Calculated properties

| formula | symmetry | theory | result |
|---|---|---|---|
| CsCrMo$_{2}$O$_{8}$ | P-3m1 | DFT (r2SCAN) | maximum local spin moment 2.800 μB |
| Ge$_{2}$V$_{2}$Te$_{5}$ | P3m1 | rVV10 | maximum local spin moment 2.431 μB; energy relative to the P-3m1 ordering with 29% unlike pairs -18.77 meV/atom |